Simulation summary

With r2SCAN, we obtain for Si_i in AlTa2C (P63/mmc) a magnetic moment of Si of 0 μB, a relaxation volume of 9.4 Å³, a shortest Si-Al distance of 2.33 Å and a shortest Si-Ta distance of 2.76 Å.
With r²SCAN+rVV10 on rescaled PBEsol geometries, we obtain for the solute Si on the (111) surface of Co (Fm-3m) (unreconstructed, with the B step (close-packed, with a triangular microfacet), on the vicinal (332) surface with terraces 11.3 Å wide, one Si per 7.3 Å of step, with Si in place of a step-edge Co atom) a magnetic moment of Si of 0.1 μB.